Computed values

r2SCAN gives hexagonal ZrO (P-62m) (+1.6% uniaxial strain along [1-100], other dimensions held) a mean nearest-neighbour (NN) spacing of 2.191 Å, a shortest O–neighbor distance in the first coordination shell of 2.147 Å and a maximum distance from O to its first-shell neighbors of 2.280 Å.
r2SCAN predicts that TiCu2Ga (Fm-3m) (on the lattice of TiCu2Al) has a mean nearest-neighbour (NN) spacing of 2.590 Å and an average of the 8 shortest interatomic distances from the Ga site of 2.590 Å.
r2SCAN predicts that Ga2Al2BP5 (R3m) (on the lattice of Ga2Al2BAs5) has a mean nearest-neighbour (NN) spacing of 2.323 Å and a d_avg (P site to first-shell neighbours) of 2.389 Å.
r2SCAN predicts that BaAg2TiF8 (P2/m) (+1.5% biaxial strain in the (100) plane, other dimensions held) has a mean nearest-neighbour (NN) spacing of 2.111 Å.
r2SCAN gives Au3TaSe4 (P-43m) a mean nearest-neighbour (NN) spacing of 2.534 Å, a cell parameter a of 6.079 Å and an average of the 4 shortest interatomic distances from the Se site of 2.568 Å.
r2SCAN predicts that chalcopyrite GaAlP2 (+3% biaxial strain in the (001) plane, other dimensions held) has a mean nearest-neighbour (NN) spacing of 2.412 Å, a shortest Al–neighbor distance in the first coordination shell of 2.412 Å and a maximum distance from Al to its first-shell neighbors of 2.412 Å.
r2SCAN gives Sn3GeSi6 (R3m) (+3.38% shear strain between [0001] and [11-20]) a mean nearest-neighbour (NN) spacing of 2.447 Å, a shortest Ge–neighbor distance in the first coordination shell of 2.382 Å and a maximum distance from Ge to its first-shell neighbors of 2.580 Å.
r2SCAN predicts that D019 Fe3Sn (P6_3/mmc) (+1.8% shear strain between [11-20] and [0001]) has a mean nearest-neighbour (NN) spacing of 2.544 Å and a maximum distance from Fe to its first-shell neighbors of 3.006 Å.